PdCo7Si2Ge2 in Pm, neutral Ge vacancy (site 2 of 2), 24-atom supercell, referenced to the pure elements; HSE06 (remark: doubtful: it includes the strain energy of another functional's geometry); formation energy 0.02 eV